At the r²SCAN+U level, CoMnP4O12 (C2/c) shows a bulk elastic modulus of 62 GPa.

At the r²SCAN level, Mg2Ni3As (No. 194) shows a real permittivity ε′ at 633 nm of -0.50 and a dielectric loss factor ε″ at 633 nm wavelength of 16.